Computed values

PET-MAD-S 1.6 (machine-learned potential) predicts that Li2Te4Zn3 in #215 (biaxially strained by +0.8% in the (111) plane) has a volume per atom of 26.9 Å³/atom.
PET-OMAD-S (machine-learned potential) gives AgPb4Se4S4 in R3m a volume per atom of 27.0 Å³/atom.